rhombohedral GaAlSrB2O7 (R3, no. 146) (-3% biaxial strain in the (0001) plane) was studied in r²SCAN, where its softest optical mode frequency at q = 0 (negative if unstable) equals -55.82 cm^-1.

monoclinic AgKB2O4 (Cm, no. 8) was studied in MACE-MPA-0 (machine-learned potential), where its volume per atom equals 16.2 Å3/atom.

monoclinic AuSr4 (P2/m, no. 10) was studied in PET-OMat-S (machine-learned potential), where its volume per atom equals 48.4 Å3/atom.

trigonal SnLaRbBr6 (P312, no. 149) (+1% biaxial strain in the (11-20) plane) was studied in r²SCAN, where its strain energy Es equals 0.244 meV per atom and its average in-plane stress (tensile positive) equals 0.095 GPa.

tetragonal In2Ba3O6 (I4/mmm, no. 139) (+1% biaxial strain in the (110) plane) was studied in GGA-PBEsol (remark: without LO-TO splitting), where its ω_max(Γ) equals 548 cm^-1.

rhombohedral CsSr2NaCl6 (R3, no. 146) was studied in GGA-PBEsol, where its volume per atom equals 32.2 Å3/atom.

Within WC, cubic CdMg3 (Pm-3m, no. 221) (remark: doubtful) is found to have an average Fermi velocity of 10.37 10⁵ m/s.

Within GGA-PBEsol, tetragonal AlMo (P4/nmm, no. 129) is found to have a volume per atom of 15.0 Å3/atom.